1. amorphous HfO2 with 6.7 OH per 100 Å² of surface, trichloro(cyclopentadienyl)hafnium adsorbed on a full inhibitor layer of bis(dimethylamino)dimethylsilane (bound by SiMe2(NMe2)2 + H* → SiC4H12N* + C2H7N; 1.7 per nm²), less one molecule per cell,, surface cell area 1.19 nm²: rev-vdW-DF2//r2SCAN+rVV10 (remark: not checked against measurements; includes a rearrangement of the surface; one patch of a glass that a learned potential made) non-dissociative adsorption energy (negative if bound) -0.98 eV
2. H/O/TiN(111) with a full O layer on the next-layer N sites and an H:O ratio of 1:3, H sitting on O, Hf(NO3)4 adsorbed, surface cell area 0.93 nm²: RPBE//r2SCAN+rVV10 (remark: not checked against measurements; includes a rearrangement of the surface) non-dissociative adsorption energy (negative if bound) -0.42 eV
3. clean ruthenium (0001) surface, MoCl5 adsorbed on a full inhibitor layer of ethanol (bound by EtOH → C2H5O* + ½ H2; 5.7 per nm²), less one molecule per cell,, surface cell area 1.57 nm²: optB88-vdW//r2SCAN+rVV10 (remark: not checked against measurements; the inhibitors move aside, over an unknown barrier) non-dissociative adsorption energy (negative if bound) -4.25 eV
4. amorphous SiO2 with 4.1 OH per 100 Å² of surface, thiophene adsorbed, surface cell area 1.45 nm²: HSE06-D3(BJ)//r2SCAN+rVV10 (remark: not checked against measurements; one patch of a glass that a learned potential made; the reference surface relaxed to a lower form; the slab has a lower form) non-dissociative adsorption energy (negative if bound) -0.81 eV
5. bare Mo(110), octylphosphonic acid adsorbed, 1.54 nm² cell: optB88-vdW//r2SCAN+rVV10 (remark: not checked against measurements; crowded by its periodic images) non-dissociative adsorption energy (negative if bound) -2.28 eV
6. clean tungsten (110) surface, (cyclopentadienyl)tris(dimethylamido)hafnium adsorbed on a full inhibitor layer of HCOOH (bound by HCOOH → CHO2* + ½ H2; 7.4 per nm²), surface cell area 1.48 nm²: rev-vdW-DF2//r2SCAN+rVV10 (remark: not checked against measurements) non-dissociative adsorption energy (negative if bound) -0.69 eV
7. amorphous Si3N4, surface groups: 4.3 NH2/nm² + 4.3 NH/nm², tricarbonyl(trimethylenemethane)ruthenium adsorbed on a full inhibitor layer of 2,2,6,6-tetramethyl-3,5-heptanedione (enol) (bound by Hthd + NH2* → C11H19O2* + NH3; 1.7 per nm²), less one molecule per cell,, surface cell area 1.16 nm²: r2SCAN+rVV10 (remark: not checked against measurements; one patch of a glass that a learned potential made; the reference layer relaxed to a lower form; the slab has a lower form) non-dissociative adsorption energy (negative if bound) -0.77 eV
8. Si(110) covered by a monolayer of hydrogen (one atom bound to each uppermost Si), (dimethylamino)trimethylsilane adsorbed, surface cell area 1.25 nm²: optB88-vdW//r2SCAN+rVV10 (remark: not checked against measurements) non-dissociative adsorption energy (negative if bound) -0.60 eV
9. amorphous Ta2O5 with 4.7 OH per nm², H2O adsorbed on a full inhibitor layer of butanethiol (bound by BuSH + OH* → C4H9S* + H2O; 3.1 per nm²), 1.27 nm² cell: optB88-vdW//r2SCAN+rVV10 (remark: r2SCAN+rVV10 missed its lab check on layers' densities and losses; one patch of a glass that a learned potential made; the slab has a lower form) non-dissociative adsorption energy (negative if bound) -0.82 eV